Computed values

## tetragonal In7PSb6 (I-4m2, #119)
M06-2X results
calculated band gap: 2.4 eV

## hexagonal Hf4ZnSnC2 (P-6m2, #187)
HSEsol results
mean density of states in a window of roughly ±0.2 eV centred on E_F: 0.282 states/eV per atom

## SrPdRuGe2 (I-4m2)
r²SCAN results
room-temperature resistivity: 18 μΩ cm

## rhombohedral NiYScSiO6 (R3, #146)
r²SCAN results
formation energy from the elements: -3.0 eV/atom

## hexagonal BaGeSi (P-6m2, #187)
PBEsol results
cell volume per atom: 26 A^3/atom

## orthorhombic V5Ni (Cmmm, #65), at 3 GPa
MEAM (force field) results
cell volume per atom: 13 A^3/atom

## Sn3MnO (Pm-3m)
MACE-MPA-0 (machine-learned potential) results
minimum optical phonon frequency ω_min at the Γ point (imaginary modes negative): 57.51 1/cm

## tetragonal Cd2SiS4 (I-42m, #121), +3% uniaxial strain along [100]
HSE06 results
calculated direct band gap: 3.520 eV

## tetragonal Ti3ReNi2 (P4/mmm, #123), +1.5% uniaxial strain along [100]
MACE-MPA-0 (machine-learned potential) results
strain energy: 1.555 meV per atom
axial stress under uniaxial loading (tensile positive): 2.364 GPa

## orthorhombic HfV2C (Cmmm, #65), on the lattice of HfTi2C
HSE06 results
remark: doubtful: the cells may be in different spin or electronic states, so their differences needn't come from the stated change
mean density of states in a window of roughly ±0.2 eV centred on E_F: 0.399 states/eV per atom

## CrB-type YGe (Cmcm, #63)
PET-OMAD-S (machine-learned potential) results
remark: without LO-TO splitting
maximum zone-center phonon frequency (no LO-TO splitting): 207 1/cm

## hexagonal PdInBi (P63mc, #186)
PET-OMat-S (machine-learned potential) results
minimum optical phonon frequency ω_min at the Γ point (imaginary modes negative): 38.26 1/cm

## tetragonal MoWPt8 (P4/m, #83)
MACE-MPA-0 (machine-learned potential) results
bulk modulus: 288 GPa

## NbNiPt2 (Pmmn)
PBEsol results
mean density of states in a window of roughly ±0.2 eV centred on E_F: 0.524 states/eV per atom
shear modulus (VRH average): 101.3 GPa
Young's modulus E in the Hill approximation: 269.9 GPa
ν_VRH: 0.332
longitudinal sound speed in the polycrystalline material: 5.058 km s⁻¹
transverse acoustic velocity v_T in polycrystalline form: 2.538 km s⁻¹

## tetragonal Rb2BeCdAs2 (P-4m2, #115)
r²SCAN results
formation energy from the elements: -0.4 eV/atom

## Ga3NAs2 (P3m1)
PBEsol results
remark: without LO-TO splitting
maximum zone-center phonon frequency (no LO-TO splitting): 566 1/cm

## orthorhombic TiNbGaAl (Pmmm, #47)
vdW-DF3-opt2 results
minimum optical phonon frequency ω_min at the Γ point (imaginary modes negative): 165.9 1/cm

## rhombohedral CsErS2 (R-3m, #166), -2.4% biaxial strain in the (0001) plane
HSE06 results
remark: doubtful: the run may have ended in a false, metastable or unconverged electronic or spin state
maximum atom-resolved spin moment: 2.932 μ_B

## trigonal Sn2GeSe3 (P3m1, #156)
MACE-MPA-0 (machine-learned potential) results
remark: doubtful
shear modulus (VRH average): 22.28 GPa
Young's modulus E in the Hill approximation: 58.37 GPa
elastic constant C11: 78.86 GPa
elastic constant C12: 29.29 GPa
elastic constant C13: 43.66 GPa
elastic constant C33: 70.57 GPa

## orthorhombic Mn2Fe3 (Fmmm, #69), at 12 GPa
MEAM (force field) results
minimum optical phonon frequency ω_min at the Γ point (imaginary modes negative): 64.58 1/cm

## trigonal H2As2ZrO6 (P-3, #147)
rVV10 results
remark: doubtful
harmonic mean of the directional hole effective masses: 1.036 m0

## cubic TiIrBi (F-43m, #216)
PBEsol results
remark: without LO-TO splitting
maximum zone-center phonon frequency (no LO-TO splitting): 202 1/cm

## tetragonal BaGe3Si (I4mm, #107)
SCAN results
mean density of states in a window of roughly ±0.2 eV centred on E_F: 0.380 states/eV per atom

## rhombohedral Sc2Co3Ga (R-3m, #166)
HSE06 results
remark: without LO-TO splitting
maximum zone-center phonon frequency (no LO-TO splitting): 365 1/cm

## cubic NbRuMo2 (F-43m, #216)
PBEsol results
bulk modulus: 267 GPa

## tetragonal Ti3Pt2Ga (P4/mmm, #123)
PBEsol results
elastic constant C33: 278.4 GPa
elastic constant C44: 119.8 GPa
free-carrier plasma energy averaged over all directions: 4.652 eV
Drude plasma frequency for light polarized in the basal plane: 4.595 eV
c-axis unscreened plasma energy: 4.765 eV
product of resistivity and electron mean free path, averaged over directions: 8.711 10⁻¹⁶ Ω m²

## orthorhombic Ba6Sr2CaZn3 (Cmm2, #35)
PBEsol results
remark: doubtful: it relaxed to a cell whose proportions differ from the given one's by over 8%
longitudinal sound speed in the polycrystalline material: 2.624 km s⁻¹
transverse acoustic velocity v_T in polycrystalline form: 1.595 km s⁻¹
Θ_D (elastic): 151.7 K

## hexagonal BaRh2Mg3 (P6/mmm, #191)
PBEsol results
bulk modulus: 62 GPa

## tetragonal TaPt (P4/nmm, #129), +3% biaxial strain in the (100) plane
EAM (force field) results
remark: without LO-TO splitting
maximum zone-center phonon frequency (no LO-TO splitting): 145 1/cm

## hexagonal ZrNbRuN3 (P6322, #182)
HISS results
cell volume per atom: 11 A^3/atom

## tetragonal BaSe2S (P-421m, #113), -3% uniaxial strain along [100]
HSE06 results
cell volume per atom: 28 A^3/atom

## rhombohedral InGa2B2Sb5 (R3m, #160)
PET-OMAD-S (machine-learned potential) results
elastic constant C44: 26.85 GPa
ν_VRH: 0.289
Vickers hardness (empirical model): 4.324 GPa
longitudinal sound speed in the polycrystalline material: 4.049 km s⁻¹
transverse acoustic velocity v_T in polycrystalline form: 2.204 km s⁻¹
Θ_D (elastic): 250.6 K